First-principles data

OH-covered a-Ta₂O₅ with 4.7 OH nm⁻², reaction O-AlEt2* + H2O → O-AlEt(OH)* + C2H6 (co-reactant's ligand exchange; following O-H* + AlEt3 → O-AlEt2* + C2H6; the grafted Al is bonded to one O and one OH of the surface), in-plane supercell area 1.27 nm²
functional: transition-state theory on r²SCAN+rVV10
remark: this method missed its lab check on barriers; a lower path may exist; one patch of a glass that a learned potential made
log10(k/s⁻¹) from the adsorbed state at 400 °C: 6.2

cubic Nb in No. 229, free-standing (110) slab, 1.17 nm thick,, slab of 5 atomic layers, ordered F adlayer (6.4 atoms/nm²) on the top surface
functional: PBEsol on rescaled r²SCAN geometries
remark: this method missed its lab check on elements' work functions
average work function of the top and bottom surfaces: 4.56 eV

a-Si:H supercell of composition H₁₂Si₁₀₈ (hydrogen atomic fraction 10%), reaction Si-H + HBr → Si-Br + H2 of one molecule with one Si-H bond, lowest value found among bonds of this type
functional: r²SCAN on r²SCAN+rVV10 geometries
remark: the same calculation in r2SCAN+rVV10 missed its lab check on reaction energies; a learned potential made the glass; some cells of the glass have a lower form
ΔEr (free gas + empty glass → reacted glass + free gaseous byproduct, < 0 if favorable): -0.75 eV

amorphous oxide of In and Ga in the atomic ratio 1:1, In atom (bonded to 5 O; 2.93 Å from the defect) at an O vacancy (charge +2; the missing O was bonded to 3 In; nearest metals In at 2.7 Å, In at 2.7 Å, Ga at 2.8 Å, In at 2.9 Å and In at 3.2 Å)
functional: HSE06 on r²SCAN geometries
remark: such values missed their lab check, which had only other elements; a learned potential made the glass
¹¹⁵In NMR quadrupolar coupling parameter C_Q: 273 MHz

clean GaAs(110), surface Ga atom (bonded to 3 As, and to F of the adsorbate; 2.4 Å below the adsorbate-free surface's top heavy atom) beside reacted ClF3 (split into Cl (on As), F (on As) and 2 × F (on Ga)), θ = 0.74 nm⁻²
functional: PBEsol ΔSCF on r²SCAN+rVV10 geometries
remark: its lab check passed, but had no case like this; its calibration, in a metal, may not carry over; other products may be lower
Ga 2p3/2 binding energy (referenced to the vacuum level of the adsorbate-free surface, calibrated to one measured line): 1122.09 eV

amorphous Ga-Zn oxide (Ga:Zn = 1:1), Zn atom (bonded to 4 O; 3.74 Å from the defect) at an O vacancy (charge +2; the missing O was bonded to 2 Ga and 1 Zn; nearest metals Ga at 2.7 Å, Ga at 3.2 Å, Ga at 3.3 Å, Zn at 3.4 Å and Ga at 3.5 Å)
functional: HSE06 on r²SCAN geometries
remark: such values missed their lab check; a learned potential made the glass; includes a lasting rearrangement of the glass
C_Q (e²qQ/h) of ⁶⁷Zn: 26.6 MHz

diamond (Fd-3m) with Sb on 3.12% of the C sites (5.5×10²¹ cm⁻³), periodic array of neutral dopants, at the undoped r2SCAN lattice, no spin-orbit coupling
functional: HSE06 on r²SCAN geometries
remark: this method missed its lab check
calculated Eg(charged) − Eg(neutral) for the undoped host with as many extra electrons in jellium: -0.117 eV
m*e,opt of the undoped host at matched carrier density with jellium compensation: 0.455 m0
unscreened Drude plasma energy with the dopants replaced by jellium at the same free-electron density: 4.10 eV

baddeleyite-type HfO₂, S_O–Va_Hf, charge -1, spin 1/2, on the O site with 3 Hf at a mean 2.08 Å, about C1 symmetry, nucleus: Hf with 6 O at 1.96 to 2.24 Å and 1 S at 2.77 Å, 2.77 Å from the atom with the most spin
functional: DD-PBE0 on HSE06 geometries
remark: this charge is never the stable one; the isotropic part lacks core polarization
isotropic hyperfine coupling constant of ¹⁷⁷Hf: 4.33 MHz
¹⁷⁷Hf anisotropic hyperfine parameter b (A∥ = a + 2b): 0.56 MHz

monoclinic ZrO₂, F_O–N_O, charge -1, spin 1/2, on the O site with 4 Zr at a mean 2.21 Å and the O site with 3 Zr at a mean 2.09 Å, about C1 symmetry, nucleus: Zr with 6 O at 2.10 to 2.30 Å and 1 F at 2.18 Å, with the most spin
functional: PBEsol on HSE06 geometries
net unpaired spin inside the atomic Voronoi polyhedron: 0.237 electrons

amorphous In-Zn oxide (In:Zn = 2:1), O atom (bonded to 3 In and 1 Zn; 3.69 Å from the defect) at interstitial H (charge +1; as a hydroxyl; nearest metals In at 2.6 Å, In at 2.6 Å, In at 2.9 Å, In at 3.4 Å and In at 3.5 Å)
functional: LAK on r²SCAN geometries
remark: such values missed their lab check; a learned potential made the glass
NQCC C_Q for ¹⁷O: -1.39 MHz

amorphous oxide of Ga and Zn in the atomic ratio 2:1, O atom (bonded to 2 Ga and 2 Zn; 3.64 Å from the defect) at an O vacancy (charge 0; the missing O was bonded to 2 Ga and 1 Zn; nearest metals Zn at 1.6 Å, Ga at 1.7 Å, Ga at 2.4 Å, Ga at 3.1 Å and Ga at 3.2 Å)
functional: HSE06 on r²SCAN geometries
remark: such values missed their lab check; a learned potential made the glass
NQCC C_Q for ¹⁷O: 1.84 MHz

amorphous SiO₂ with 1.4 free OH groups per nm², one impact of a neutral 25 eV Xe atom, 0 K slab, normal-incidence trajectory whose line lies 0.34 Å from O 0.6 Å under the top and 1.46 Å from Si 1.2 Å under the top
functional: r²SCAN+rVV10 on r²SCAN geometries
remark: not checked against measurements; a longer run might end differently; one trajectory, not a mean; a learned potential made the glass
ΔE_lasting = E(relaxed slab with Xe) + E(whatever left it, at rest) − E(untouched slab) − E(free Xe): -0.21 eV

the reaction Mo(acac)3* → Mo(acac)2* + acac* on Mo(110) precovered with 4.6 CH3 per nm², 1.75 nm² cell, acac: acetylacetonate
functional: harmonic transition-state theory on RPBE//rev-vdW-DF2
remark: any barrier to entering the layer is left out; may be too fast, as any rise to the separated fragments isn't counted
log10 of the unblocked reaction probability per gas-surface encounter at 300 °C (no blocking by the layer): -42.1

Zn_Si near the a-SiO₂/a-InGaZnO₄ interface (model 2), a-SiO₂ side, 1.9 Å from interface 2, site with 4 O nearest neighbors
functional: TASK
remark: one site in one model; includes a wider rearrangement of the stack; involves a charge at which the stack's own anions bond to each other; not converged with the cell's size; the same calculation in HSE06 missed its lab check
E(0/-2) − EV, with EV of amorphous InGaZnO₄: 0.61 eV

B1 MgO, Ge_Mg, μ_tot(q = +1) = 1 μB, μ_tot(q = 0) = 0 μB
functional: HSE06
remark: one charge is never the lowest (negative U); such values missed their lab check
E(q = +1, Req of q = 0) − E(q = +1, Req of q = +1): 1.50 eV
mean number of phonons emitted (Huang–Rhys factor) on relaxing in charge state +1 from the charge 0 geometry: 20
effective phonon energy at charge +1, +1/0 configuration coordinate: 69 meV
E(q = 0, Req of q = +1) − E(q = 0, Req of q = 0): 1.64 eV
mean number of phonons emitted (Huang–Rhys factor) on relaxing in charge state 0 from the charge +1 geometry: 21
effective phonon energy at charge 0, +1/0 configuration coordinate: 73 meV

decomposition of surface-bound RuCl₂(CO)₃ to surface-bound RuCl(CO)₃ and Cl on Ru(0001) with 23.6 coadsorbed B atoms per nm², slab cell with a surface area of 1.02 nm²
functional: rev-vdW-DF2
remark: the layer has a lower arrangement that the search missed; the saddle has no imaginary mode on a rigid slab; the search may have missed a lower arrangement of the layer; further bonds break past the saddle
Ru-Cl separation at the saddle point for the dissociating bond: 3.31 Å
net charge on the adsorbate at the saddle point (Bader partitioning): -0.63 e
ZPE difference between transition state and initial state: -0.03 eV

zinc-blende ZnSe, Feᵢ, defect conc. 1E20/cm3, q = +1, 3 unpaired e⁻, excl. free-carrier scattering
functional: r²SCAN + T-matrix and Boltzmann transport
remark: this method missed its lab check on dopants that give free carriers; the defect's scattering is probably a little low; leaves out scattering by the defect's spin or reorientation
κph at 300 K for a 20 nm phonon-boundary scattering length: 3.45 W m-1 K-1
κph at 300 K for a 100 nm phonon-boundary scattering length: 6.33 W m-1 K-1
κph at 300 K for a 1000 nm phonon-boundary scattering length: 10.2 W m-1 K-1

electron-induced charge-separating dissociation of the isolated WCl₅(pyridine) complex into WCl₅⁻ and pyridine⁺, with the electron scattered, py: pyridine
functional: r²SCAN-D4//ωB97X-D3(BJ)
remark: not checked against measurements
thermochemical threshold at 0 K: 6.97 eV

quartz-type GeO₂, Al_Ge–F_O, charge +1, spin 1/2, about C1 symmetry, nucleus: O with 1 Al at 1.68 Å and 1 Ge at 1.73 Å, 2.77 Å from the atom with the most spin
functional: r²SCAN on HSE06 geometries
remark: HSE06, which gave the structure, may spread the hole too far; in a test radical the isotropic part was over 25% off the all-electron value
¹⁷O isotropic hyperfine coupling constant: -9.96 MHz
anisotropic ¹⁷O hyperfine coupling constant b (A∥ = a + 2b): -17.0 MHz

SiH₂Cl₂ on GaN(0001) with 0.75 Cl per top Ga atom, molecular adsorption, coverage 0.95 nm⁻²
functional: r²SCAN+rVV10
remark: the slab has an unscreened polarization field
closest nonbonded contact between adsorbate Si and surface Cl: 3.58 Å
largest Δr(Si–Cl) upon adsorption: 0.004 Å
largest Δr(Si–H) upon adsorption: -0.001 Å

bilayer of boron phosphide on WSSe (Se-W-S from the bottom) sliding from AbA Ba to AbA Cb stacking, stacking sequence read from the bottom up, capital letters denote anions, lattice-matched by strain
functional: r²SCAN+rVV10
remark: not checked against measurements
interlayer binding energy (in AbA Cb stacking): 19.88 meV/Å²
sliding barrier (out of AbA Cb stacking): 24.90 meV per unit cell
sliding barrier per area (out of AbA Cb stacking): 2.778 meV/Å²
sliding barrier (out of AbA Ba stacking): 0.40 meV per unit cell
peak interlayer shear stress (out of AbA Cb stacking): 513 MPa

orthorhombic ZrSi₂ in No. 63, Ar interstitial migration, in its equilibrium configuration Ar kicks out a host Si atom and occupies its site
functional: r2SCAN
remark: not checked against measurements; the small cell strains the saddle, raising its energy; reaching this path from the most stable site may cost more
energy barrier to diffusion parallel to the (010) plane uncorrected for zero-point vibrations: 0.82 eV
Em in the (010) plane (incl. ZPE): 0.81 eV

O vacancy with 2 Al occupying the place of 2 neighboring Hf in the interfacial region of amorphous HfO₂ on amorphous InGaZnO₄, at a depth of 0.0 Å in amorphous HfO₂ from interface 1
functional: TASK
remark: one site in one model; shallow levels aren't counted; the defect moves or rebonds away from this site; includes a wider rearrangement of the stack
equilibrium trap charge state with EF at Ev of a-InGaZnO₄: 2 e
defect charge state with the Fermi level at the conduction band edge of amorphous InGaZnO₄: 0.00 e

perovskite-type SrTiO₃ in which neodymium replaces 1 of the strontium atoms and aluminum replaces 1 of the titanium atoms in 8 formula units, one quasi-random atomic arrangement, lattice vectors frozen at their stress-free values, symmetry P1, pseudo-cubic axes a, b, c from shortest to longest, one domain at 0 K
functional: PBEsol
remark: the same calculation in r2SCAN+rVV10 missed its lab check; the cell is polar, so this may be a frozen ferroelectric's response; omits the quantum motion that keeps real SrTiO3 non-polar
secant permittivity along a between ±1 MV/cm: 149
dielectric polarisation induced along a by a 1 MV cm⁻¹ field in the lower-permittivity sense: 11.73 μC/cm2
stored energy density at 1 MV/cm along a (stiffer field polarity): 4.72 J/cm³
change in a-axis polarization from 0 to 1 MV/cm for the field polarity with the larger response: 14.52 μC/cm2
dielectric energy density under 1 MV/cm applied in the more polarizable sense along a: 5.12 J/cm³